{"compound": "InGaAl2P4", "space_group": "No. 156", "system": "P3m1 order with 40% unlike pairs", "method": "r²SCAN", "computed energy band gap [eV]": 1.6}